Computed values

LAK on r2SCAN geometries predicts that the 81 O atoms in indium zinc oxide (amorphous, 1 In per 3 Zn) (pristine structure from quench run 3) (remark: such values missed their lab check; a learned potential made the glass) has an overall mean magnitude of the ¹⁷O NMR quadrupolar coupling C_Q of 2.21 MHz, a mean oxygen-17 quadrupolar coupling magnitude C_Q for the 4 atoms with 3 metal nearest neighbours of 3.38 MHz, a mean oxygen-17 quadrupolar coupling magnitude C_Q for the 74 atoms with 4 metal nearest neighbours of 2.14 MHz and a mean oxygen-17 quadrupolar coupling magnitude C_Q for the 3 atoms with 5 metal nearest neighbours of 2.26 MHz.
HSE06 on r2SCAN geometries gives amorphous 5:1:3 indium-gallium-zinc oxide (pristine structure) (remark: such values missed their lab check; a learned potential made the glass) an average magnitude of the ¹⁷O quadrupole coupling constant C_Q (mean of 4 melt-quenched structures) of 3.13 MHz, a minimum over 4 quenched structures of the average absolute quadrupolar coupling C_Q for ¹⁷O of 2.93 MHz, a mean absolute ¹⁷O quadrupolar coupling constant C_Q (maximum of 4 quenched samples) of 3.26 MHz, a scatter (1σ) of the mean size of the quadrupole coupling C_Q of ¹⁷O (over 4 quenched samples) of 0.16 MHz, a mean size of the quadrupole coupling C_Q of ⁶⁷Zn (mean over 4 quenched samples) of 21.5 MHz and a mean size of the quadrupole coupling C_Q of ⁶⁷Zn (lowest of 4 quenched samples) of 19.9 MHz.
HSE06 on r2SCAN geometries gives the 96 O atoms in InGaZnO4 in a low-density amorphous state at 4.75 g/cm³ (pristine structure from quench run 5) (remark: such values missed their lab check; a learned potential made the glass) an overall mean magnitude of the ¹⁷O NMR quadrupolar coupling C_Q of 4.12 MHz, a mean oxygen-17 quadrupolar coupling magnitude C_Q for the 66 atoms with 3 metal nearest neighbours of 4.83 MHz and a mean oxygen-17 quadrupolar coupling magnitude C_Q for the 30 atoms with 4 metal nearest neighbours of 2.56 MHz.
r2SCAN meta-GGA predicts that the 90 O atoms in amorphous 2:1:3 indium-gallium-zinc oxide (pristine structure from quench run 2) (remark: such values missed their lab check; a learned potential made the glass) has an overall mean magnitude of the ¹⁷O NMR quadrupolar coupling C_Q of 3.18 MHz, a mean oxygen-17 quadrupolar coupling magnitude C_Q for the 27 atoms with 3 metal nearest neighbours of 4.27 MHz and a mean oxygen-17 quadrupolar coupling magnitude C_Q for the 63 atoms with 4 metal nearest neighbours of 2.71 MHz.
HSE06 on r2SCAN geometries predicts that the 84 O atoms in amorphous 1:1:4 indium-gallium-zinc oxide (pristine structure from quench run 4) (remark: such values missed their lab check; a learned potential made the glass) has an overall mean magnitude of the ¹⁷O NMR quadrupolar coupling C_Q of 3.20 MHz, a mean oxygen-17 quadrupolar coupling magnitude C_Q for the 23 atoms with 3 metal nearest neighbours of 4.82 MHz and a mean oxygen-17 quadrupolar coupling magnitude C_Q for the 61 atoms with 4 metal nearest neighbours of 2.59 MHz.
r2SCAN with semicore states gives the 98 O atoms in amorphous 2:2:1 indium-gallium-zinc oxide (pristine structure from quench run 4) (remark: such values missed their lab check; a learned potential made the glass) an overall mean magnitude of the ¹⁷O NMR quadrupolar coupling C_Q of 4.06 MHz, a mean oxygen-17 quadrupolar coupling magnitude C_Q for the 61 atoms with 3 metal nearest neighbours of 4.80 MHz and a mean oxygen-17 quadrupolar coupling magnitude C_Q for the 37 atoms with 4 metal nearest neighbours of 2.82 MHz.
r2SCAN meta-GGA gives the 105 O atoms in amorphous In-Ga-Zn oxide (In:Ga:Zn = 10:1:1) (defect-free, quenched sample 1) (remark: such values missed their lab check; a learned potential made the glass) an overall mean magnitude of the ¹⁷O NMR quadrupolar coupling C_Q of 3.03 MHz, a mean oxygen-17 quadrupolar coupling magnitude C_Q for the 38 atoms with 3 metal nearest neighbours of 4.49 MHz and a mean oxygen-17 quadrupolar coupling magnitude C_Q for the 67 atoms with 4 metal nearest neighbours of 2.21 MHz.